Σ5 (001) twist grain boundary in CsCl-type IrAl by PBEsol + SOC + Landauer transport (remark: the same calculation in r2SCAN missed its lab check on pure metals' clean boundaries; a lower structure may exist) => Sharvin-corrected specific resistance 9.81 fΩ m², mean electron reflection probability 75.9 %, specific Landauer conductance (per unit area) 0.07741 ×10¹⁵ S/m²
hcp Ru(0001) / L12 Zr3Al(111) junction, layers listed bottom to top, 16:3 commensurate supercell, up to 0.4% strain, close-packed directions misaligned by 30° between successive crystals by PBEsol + Landauer transport (remark: the same calculation in r2SCAN missed its lab check on sharp joins of pure metals; an idealized interface) => Sharvin-corrected specific resistance 1.72 fΩ m², mean electron reflectivity seen from the lower Ru 80.4 %, R̄ for electrons incident from the upper Zr<sub>3</sub>Al 32.8 %, specific Landauer conductance (per unit area) 0.3296 ×10¹⁵ S/m²